PBEsol predicts that YScBN3 [Imm2] has a theoretical density of 4.456 g/cm³, a ⟨dNN⟩ of 1.919 angstrom, a lattice parameter along the a axis of 3.120 angstrom, a lattice parameter b of 3.758 angstrom, a c-axis length of 11.87 angstrom and an average of the 6 shortest interatomic distances from the B site of 2.107 angstrom.
r2SCAN+rVV10 gives CuSnO2 [P4mm] (on the lattice of CdSnO2) a mean density of states in a window of roughly ±0.2 eV centred on EF of 0.450 states/eV per atom and an average Fermi velocity of 3.162 10⁵ m/s.
LDA gives ordered Ga0.5Al0.5P [P-4m2] (-1% biaxial strain in the (001) plane) a volume of 19.8 Å^3/atom.
LDA (VWN) gives VTaMoC3 [P3m1] a total density of states (TDOS) at EF of 0.519 states/eV per atom.